DFT results

According to r²SCAN, Eu₂SiN₂O₂ (P3̄m1, #164) (at p = 2 GPa) has a V/N of 15.8 Å³ per atom. According to r2SCAN+rVV10, Mn5Co (P-62m) has a V/N of 10.2 Å³ per atom.